First-principles data

| Compound | Space group | System | Method | Remark | Result |
|---|---|---|---|---|---|
| tungstenite (WS2) | P63/mmc, hexagonal | Sn at the W position | DD-RSH-CAM | - | E_ZPL (hole capture, initial charge -2) 1.08 eV; reorganisation energy λ for hole capture by a centre of charge -2 0.04 eV; photoluminescence peak energy for radiative recombination of a valence-band hole with the defect in charge state -2 1.03 eV; luminescence band width at 300 K for capture of a hole by the defect with charge -2 0.11 eV |
| Lu-substituted wurtzite Ga0.75Sc0.25N (2.08% cation-site substitution) | - | relaxed lattice parameters and positions (zero stress), one Ga35Sc12LuN48 SQS, no configurational averaging | DFT (PBEsol) | the same calculation in r2SCAN+rVV10 missed its lab check | ε_∞,⊥ 6.19; high-frequency dielectric constant parallel to the c axis 6.37 |
| gas-phase ligand-exchange TS for TiI4 + SiH2Cl2 → TiClI3 + SiH2ClI | - | on the S = 0 spin surface | ωB97X-D3(BJ) | - | abs(ν_imag) 125 cm⁻¹; Hirshfeld fragment charge (first reactant) 0.05 e |
| Langmuir–Hinshelwood step Al(CH3)3* + WF6* → Al(CH3)3F* + WF5* on W(110) | - | - | harmonic transition-state theory on RPBE//rev-vdW-DF2 | an adsorbed state has a lower form, perhaps behind a barrier; no saddle, as the path falls straight to the products; further bonds break past the saddle | 200 °C forward rate constant per site at unit coverages, log10(k/s⁻¹) 12.6; 300 °C forward rate constant per site at unit coverages, log10(k/s⁻¹) 12.8; 400 °C forward rate constant per site at unit coverages, log10(k/s⁻¹) 12.8 |
| fragmentation of the cyclic adsorbate CH(SiCl3)CHCHCHCH into Cp and SiCl3 adspecies on the silicon-terminated (112) facet of tetragonal MoSi2 | - | - | harmonic transition-state theory on optB88-vdW//rev-vdW-DF2 | the same calculation in rev-vdW-DF2 missed its lab check on barriers; the surface itself rearranges; the saddle is mainly another motion than the bond's breaking | log10 of the site-normalized backward rate constant in s⁻¹ at unit coverages, 300 °C -1.8 |
| gas-phase abstraction Mo(PhEt)2 + H → Mo(cyclo[C(CH2CH2)CHCHCHCHCH])(PhEt) + H2 | - | PhEt: ethylbenzene | transition-state theory with Eckart tunneling on PBE0-D3(BJ)//ωB97X-D3(BJ) | not checked against measurements | base-10 logarithm of the limiting high-pressure rate constant k_∞ in cm³ molecule⁻¹ s⁻¹ at 100 °C -15.0; base-10 logarithm of the limiting high-pressure rate constant k_∞ in cm³ molecule⁻¹ s⁻¹ at 200 °C -14.0; base-10 logarithm of the limiting high-pressure rate constant k_∞ in cm³ molecule⁻¹ s⁻¹ at 300 °C -13.4; base-10 logarithm of the limiting high-pressure rate constant k_∞ in cm³ molecule⁻¹ s⁻¹ at 400 °C -12.9 |
| gaseous nBu | - | name: butyl radical | PBE0-D3(BJ)//ωB97X-D3(BJ) | this method's mean absolute error is over its lab check's limit; the ion is at best metastable | EA_ad -0.16 eV |
| gaseous As(SH)2 | - | name: bis(sulfanyl)arsenic | ωB97X-D3(BJ) | - | distance from central As to ligand S 2.210 angstrom; S–As–S interatomic angle 93 deg |